DFT results

Compound	Symmetry	Theory	Drude plasma frequency [eV]	√⟨v_F²⟩ [×10⁵ m/s]	ρ·λ [×10⁻¹⁶ Ω m²]	Lowest free-carrier plasma energy [eV]	ħω_p (max) [eV]	ρλ product along the best axis [×10⁻¹⁶ Ω m²]
Rh2SnGe	P21/c	DFT (r2SCAN)	3.82	4.58	16.9	2.51	5.07	10.4
SrAu3Sb	Cmcm	r2SCAN+rVV10	2.92	4.73	29.3	2.82	2.97	25.7